F at the N position in wurtzite InN (q = +2, defect density 1×10²⁰ cm⁻³, without phonon-carrier scattering, orientational average) was studied in r2SCAN + T-matrix and Boltzmann transport (remark: this method missed its lab check on dopants that give free carriers; the defect's scattering is probably a little low), where its lattice thermal conductivity suppression (1 − κL/κL,0) at room temperature equals 53 % and its 1/κ_defective − 1/κ_pristine at room temperature equals 9.8 m K/kW. a free pair of neutral beryllium and chlorine atoms (lowest-energy electronic solution found, interaction potential in units of the bare nucleus–nucleus Coulomb energy) was studied in scalar-relativistic r2SCAN (remark: not checked against measurements), where its screening function at an interatomic distance of 0.3 Å equals 0.236, its screening function at an interatomic distance of 0.35 Å equals 0.193, its screening function at an interatomic distance of 0.4 Å equals 0.158, its screening function at an interatomic distance of 0.45 Å equals 0.131, its screening function at an interatomic distance of 0.5 Å equals 0.109 and its screening function at an interatomic distance of 0.6 Å equals 0.0791. An inhibitor layer of thiophene (bound by thiophene → C4H4S*) on Mo(110) (clean surface) (surface cell area 1.54 nm²) was studied in RPBE//r2SCAN+rVV10 (remark: r2SCAN+rVV10 missed its lab check on layers' densities and losses), where its coverage-dependent reaction energy per added molecule (0 to 0.7 molecules per nm²) equals -2.62 eV, its coverage-dependent reaction energy per added molecule (0.7 to 1.3 molecules per nm²) equals -2.57 eV and its coverage-dependent reaction energy per added molecule (1.3 to 2 molecules per nm²) equals -2.39 eV. the formation of [SbF(OH)5]⁻ and H2O from [Sb(OH)6]⁻ and HF in aqueous media was studied in PBE0-D3(BJ)/SMD//B3LYP-D4 with no outer waters (remark: not checked against measurements, and ωB97M-V/SMD's mean absolute error on binding constants is 8.1 log units), where its log K at 25 °C equals 8.3. The reaction H2S(g) → SH* + H* (dissociative adsorption) at the two atoms of one dimer (bare Si and bare Si) on Si(001)-(2×1):H surface, apart from the reacting sites (2.36 nm² supercell) was studied in r2SCAN+rVV10, where its S-Si internuclear distance across the new bond in the optimized product structure equals 2.16 Å and its H-Si internuclear distance across the new bond in the optimized product structure equals 1.49 Å. The reaction RuCpEt(CO)2 → C9H9O2Ru* + H* (by C-H scission; RuCpEt(CO)2 = dicarbonyl(cyclopentadienyl)(ethyl)ruthenium) at a full inhibitor layer of butanethiol (bound by BuSH → C4H9S* + ½ H2; 5.7 per nm²) on bare Ru(0001) (1.57 nm² cell, gas at 10 Pa) was studied in transition-state theory on optB88-vdW//r2SCAN+rVV10 (remark: not checked against measurements; from a constrained structure, not a true saddle; the final products' energy is unknown; the inhibitors move aside, over an unknown barrier; with estimated vibrations), where its log10 of the site-normalized net reaction rate in s⁻¹ at 150 °C, with competing channels neglected equals -61.6, its log10 of the site-normalized net reaction rate in s⁻¹ at 250 °C, with competing channels neglected equals -50.4 and its log10 of the site-normalized net reaction rate in s⁻¹ at 350 °C, with competing channels neglected equals -42.8. Within RPBE, the fcc Ir(111) / 4 atomic planes of W2N (fcc metal with ordered N in half of its octahedral holes)(001) / fcc Ir(111) junction (lowest layer named first, shared in-plane supercell holding 15:5:15 surface cells, peak strain 2.8%, angle between close-packed rows across the lower interface 4°, across the upper 4°, metal on both sides oriented alike) (remark: the same calculation in r2SCAN missed its lab check; an idealized interface; a layer is distorted or partly rebuilt) is found to have an adhesion energy between the W2N and the upper Ir of 3.81 J/m². the gas-phase dissociation SnF4(NCMe)⁻ (in loosely held pieces) → SnF3(NCMe) + F⁻ (NCMe: acetonitrile) was studied in ωB97M-V//ωB97X-D3(BJ) (remark: not checked against measurements), where its energy change on dissociation at 0 K equals 3.69 eV. Within ωB97M-V//ωB97X-D3(BJ), gaseous SOF3⁺ (cation of: trifluorooxosulfur) is found to have a ground-state multiplicity of 1. Within r2SCAN on HSE06 geometries, Mn on In's site in bixbyite In2O3 (space group Ia-3) (charge 0, spin 2, on the In site with 6 O at a mean 2.19 Å, about C2 symmetry, nucleus: Mn with 6 O at 1.93 to 2.30 Å, part of the defect and with the most spin) (remark: not checked against measurements) is found to have a ⁵⁵Mn NQCC (eQV_zz/h) of 16.8 MHz. An F atom (bonded to Hf) of intact adsorbed HfF4 on 4H-SiC(0001), with one OH on each top Si atom (coverage 1.02 per nm²) was studied in PBEsol ΔSCF on r2SCAN+rVV10 geometries (remark: not checked against measurements; an idealized termination), where its ΔEB(F 1s) relative to Hf-bonded F in HfF4 gas equals -3.83 eV. Within a collision-limit estimate on CCSD(T)//PBE0-D3(BJ), the gas-phase reaction GeH3Et → GeH2Et + H (remark: not checked against measurements) is found to have a common logarithm of an upper bound on the high-pressure-limit rate constant in s⁻¹ at 200 °C of -22.6, a common logarithm of an upper bound on the high-pressure-limit rate constant in s⁻¹ at 300 °C of -15.7 and a common logarithm of an upper bound on the high-pressure-limit rate constant in s⁻¹ at 400 °C of -10.9. Within DFT-PBEsol, a MIM capacitor stack with an amorphous Al2O3 dielectric and Ru(0001) electrodes (interface no. 1) (remark: one small model of the interface; the same calculation in HSE06 failed its lab check) is found to have an n-type Schottky barrier height (metal Fermi level to oxide CBM) of 1.63 eV. Within r2SCAN-D4//ωB97X-D3(BJ), gaseous Mo(acac) (name: (acetylacetonato)molybdenum) (remark: the quartet is spin-contaminated, so the true gap may differ much; a ground state's spin is unsure) is found to have an electronic energy of the quartet relative to the sextet of -0.12 eV. the reaction 2 RhH(PF3)4(g) + 9 Al(CH3)3(g) + 7/2 H2(g) → Rh2Al9(s) + 8 PF3(g) + 18 CH3(g) + 9 CH4(g) was studied in ωB97M-V with measured sublimation enthalpies and rev-vdW-DF2's formation energy of the solid (remark: this method missed its lab check), where its enthalpy of reaction at 298 K equals 24.43 eV. the gas-phase ion-pair formation e⁻ + InF2 → InF⁺ + F⁻ + e⁻ was studied in CCSD(T)//ωB97X-D3(BJ) (remark: not checked against measurements), where its thermodynamic energy threshold E_thr at 0 K equals 9.23 eV.